Simulation summary

| Compound | Space group | Theory | Result |
|---|---|---|---|
| ordered CdS0.75Se0.25 | P3m1, No. 156 | PET-MAD-S 1.6 (machine-learned potential) | elastic tensor component C44 12.72 GPa; Poisson's ratio from the Hill-averaged bulk and shear moduli 0.380; longitudinal sound velocity vl (polycrystalline) 3.951 km s⁻¹; transverse sound velocity vt of the polycrystalline aggregate 1.741 km s⁻¹; θD from the mean sound velocity 197.1 K |
| AsIn3P2 | P3m1, No. 156 | MACE-MPA-0 (machine-learned potential) | elastic tensor component C44 22.01 GPa; Poisson's ratio from the Hill-averaged bulk and shear moduli 0.322; empirically estimated Vickers hardness 3.850 GPa; longitudinal sound velocity vl (polycrystalline) 4.486 km s⁻¹; transverse sound velocity vt of the polycrystalline aggregate 2.300 km s⁻¹; θD from the mean sound velocity 253.7 K |
| CsF4Lu | R-3m, No. 166 | PET-MAD-S 1.6 (machine-learned potential) | elastic tensor component C44 28.84 GPa; Poisson's ratio from the Hill-averaged bulk and shear moduli 0.304; longitudinal sound velocity vl (polycrystalline) 3.958 km s⁻¹; transverse sound velocity vt of the polycrystalline aggregate 2.099 km s⁻¹; θD from the mean sound velocity 268.1 K |
| SnSi2 | P-3m1 | PET-OMAD-S (machine-learned potential) | elastic tensor component C44 29.30 GPa |